Calculated properties

With MS0, we obtain for the Nb1 Ti5 (010) surface [Amm2] (thickness t = 9.8 Å) (remark: doubtful: it includes the strain energy of another functional's geometry) a surface energy per unit area of 2.0 J m⁻². Calculations on the Br5 K2 Li3 (010) surface [C2/m] (thickness t = 8.4 Å) with HISS yield a calculated VBM–CBM gap of 5.9 eV. Calculations on Ba1 In3 Ru1 [Pm-3m] with HSE12s yield a D(E) averaged from about 0.4 eV below to about 0.4 eV above E_F of 0.477 states/eV per atom. Calculations on O5 Ti2 Zr3 [C2/m] with OFR2 yield a calculated VBM–CBM gap of 0.0 eV.